DFT-HSE06 predicts that YInO3 (Pnma) (at 6 GPa) has a calculated smallest direct gap of 4.561 eV.
HISS+SOC predicts that cubic polonium(IV) oxide (PoO2) (Fm-3m, No. 225) (ε_biax = +3% in the (001) plane) has a calculated smallest direct gap of 3.718 eV, a strain energy of 30.68 meV atom⁻¹ and an average in-plane stress (tensile positive) of 11.95 GPa.
r²SCAN+D3(BJ)-ATM gives monoclinic K1 Rb1 Sn1 Zn1 (P21/m, No. 11) (ε_biax = +2.4% in the (001) plane) a calculated smallest direct gap of 0.751 eV.
DFT-HSE06 predicts that orthorhombic sodium trichlorostannate (NaSnCl3) (Cmc21, No. 36) has a calculated smallest direct gap of 3.603 eV.
vdW-DF-cx gives trigonal Hf1 S6 Ti1 Zr1 (P3m1, No. 156) (ε_[11-20] = +0.75%, uniaxial) (remark: doubtful: the cells may differ in a second way, such as a distortion that only some of them made, so their differences needn't come from the stated change) a calculated smallest direct gap of 0.397 eV.
r²SCAN-L predicts that NaAlSe2 (C2/c) (-0.8% biaxial strain in the (001) plane) has a calculated smallest direct gap of 3.091 eV.
PBEsol0 gives CdHgSTe (Pmm2) (+0.8% biaxial strain in the (001) plane) a calculated smallest direct gap of 1.087 eV.
WC gives InAl5As3Sb3 (P3m1) a calculated smallest direct gap of 0.308 eV.
DFT (LDA) gives trigonal ordered In0.375Ga0.625Se0.625S0.375 (P3m1, No. 156) (ε_biax = +1.5% in the (0001) plane) a calculated smallest direct gap of 0.361 eV.
Measurements on unstrained PbTe (rocksalt, Fm-3m) find a smallest direct gap of 0.32 eV (300 K, direct). DFT-r2SCAN predicts that PbTe (P63/mmc) (+1.2% biaxial strain in the (11-20) plane) has a calculated smallest direct gap of 0.558 eV.
DFT-r2SCAN predicts that monoclinic Cd2 Cs2 Sn1 Te4 (C2/m, No. 12) has a calculated smallest direct gap of 1.468 eV.
RS-DDH predicts that PbCd3Se2Te2 (Amm2) has a calculated smallest direct gap of 2.010 eV.
HISS gives monoclinic B2 Ba1 O6 Sr1 Zn1 (Cm, No. 8) a calculated smallest direct gap of 6.667 eV.
DD-RSH-CAM+SOC predicts that monoclinic Hf1 O4 Zn2 (C2/m, No. 12) has a calculated smallest direct gap of 6.156 eV.
DD-RSH-CAM+SOC gives monoclinic ordered Sr2Cd0.5Hg0.5As2 (Cm, No. 8) (under biaxial strain of +1% in the (001) plane, other dimensions fixed) a calculated smallest direct gap of 0.831 eV.
sX-LDA gives rhombohedral Pb5 Se8 Sn3 (R-3m, No. 166) (remark: doubtful: the gap is so narrow that the bands may be crossed or inverted) a calculated smallest direct gap of 0.065 eV.
DFT-HSE06 predicts that AlBiO3 (C2/m) (+2% biaxial strain in the (001) plane) has a calculated smallest direct gap of 4.430 eV, a strain energy of 5.286 meV atom⁻¹ and an average in-plane stress (tensile positive) of 3.486 GPa.
DFT-PBEsol gives HgCd5S4Te2 (R3) a calculated smallest direct gap of 0.160 eV.
DFT-HSE06 gives orthorhombic B3 P2 Sb1 (Imm2, No. 44) (4 GPa) a calculated smallest direct gap of 1.407 eV.
DFT-r2SCAN predicts that rhombohedral Br6 Ge2 K1 Tl1 (R3, No. 146) has a calculated smallest direct gap of 2.549 eV.
HSE06+D3(BJ) gives monoclinic Al1 S1 Se1 Tl1 (Pm, No. 6) a calculated smallest direct gap of 0.922 eV and a harmonic mean of the directional hole effective masses of 0.305 m_e.
DFT-HSE06 gives BeCdSSe (Pmm2) a calculated smallest direct gap of 2.542 eV.
DFT-HSE06 gives orthorhombic As1 Mg1 P1 Si1 (I212121, No. 24) a calculated smallest direct gap of 1.913 eV.
DFT-HSE06 predicts that Sr2Cu2HfSe5 (C2/m) has a calculated smallest direct gap of 1.141 eV and a harmonic mean of the directional hole effective masses of 0.428 m_e.
mBEEF predicts that tetragonal ordered Ge0.5Si0.5C (P-4m2, No. 115) (ε_biax = +2% in the (001) plane) has a calculated smallest direct gap of 2.212 eV.
DFT-r2SCAN predicts that orthorhombic lead disulfide (PbS2) (Pnnm, No. 58) (at the lattice parameters of PbSe2) has a calculated smallest direct gap of 1.139 eV.
GW (G0W0@r²SCAN) gives rhombohedral F6 Sn1 Zr1 (R-3, No. 148) a calculated smallest direct gap of 7.402 eV.
rVV10 predicts that monoclinic tritin tetraoxide (Sn3O4) (P21/c, No. 14) (ε_biax = +3.6% in the (100) plane) has a calculated smallest direct gap of 2.288 eV.
DFT-HSE06 gives Be2Cd2S3Te (R3m) a calculated smallest direct gap of 1.954 eV.
DFT-HSE06 gives orthorhombic ordered K0.25Rb0.75HPo (Imm2, No. 44) (remark: doubtful) a calculated smallest direct gap of 0.632 eV.
MN15 predicts that monoclinic O4 Sn1 Zr1 (C2/c, No. 15) has a calculated smallest direct gap of 7.047 eV.
DFT-HSE06 predicts that cubic Li1 Lu1 Ni1 Sn1 (F-43m, No. 216) (ε_biax = -2% in the (001) plane) has a calculated smallest direct gap of 1.097 eV, a strain energy of 7.809 meV atom⁻¹ and an average in-plane stress (tensile positive) of -3.866 GPa.